According to DFT (PBE), α-FePO4 in P3121 has a theoretical E_g^dir of 1.50 eV. According to DFT (r2SCAN), Ba4CaGaBi2 in I4/mcm (no spin) has a crystal density of 5.54 g/cc, a cohesion energy of 3.08 eV atom⁻¹ and a density of states at the Fermi energy of 0.096 per eV per atom.